gallium-doped germanium grown at 900 °C with a dopant concentration of 10^20.4 cm⁻³ by r²SCAN (remark: an upper limit) → log10 of the compensating charge density in cm⁻³ 12
InP, doped with 10^17.1 cm⁻³ Zn, grown at 800 °C with anion share 0.55 by r²SCAN (remark: an upper limit) → log10 of the compensating charge density in cm⁻³ 12